PET-OMAD-S (machine-learned potential) predicts that Sr at the Ba position (Sr_Ba) in orthorhombic BaLa₂MgO₅ (#71) (1 in every 5 substituted) has a substitution energy of 0.12 eV.

DFT (PBEsol) predicts that the (010) surface of Cs2Se (Fdd2) (14.4 Å film) has an ionization energy of 2.64 eV.

HSE12 predicts that a sheet of Ge2SSe (P21/c) (2 layers) has an electron affinity of 3.17 eV.

r2SCAN meta-GGA predicts that orthorhombic ordered CoZnSn₀.₅Si₀.₅ (#38) has a lattice constant a of 4.283 Å, a lattice constant b of 5.341 Å, a lattice constant c of 7.934 Å, a density of 7.237 g/cm³, a mean distance to the nearest neighbour of 2.396 Å and a mean distance from Si to its 10 nearest neighbours of 2.621 Å.

r2SCAN+D3(BJ) predicts that tetragonal MgN₄Zr₃ (#139) has a volume of 11.5 Å³/atom.

BEEF-vdW predicts that monoclinic AgCuSr₂Zn (#8) has a density of states within about 0.4 eV of the Fermi level of 0.553 states/eV per atom and an energy of mixing from Sr2Cu2Zn and Sr2Ag2Zn in the Immm structure of 5.968 meV/atom.

r2SCAN+SOC predicts that the (001) surface of TaAlB (Cmcm) (7.7 Å film) has a calculated band gap of 0.00 eV.

HISS gives a (100) slab of orthorhombic Pd₂V (#71) (slab thickness = 12.1 Å) a calculated band gap of 0.00 eV.